Simulation summary

Formula  Symmetry  Method  High-frequency dielectric constant ε∞
K3SbS3 (potassium thioantimonite)  P2_13  DFT-r2SCAN  3.70
ZnNiFe4O8  F-43m  HSE06, on the structure from r2SCAN+U  4.87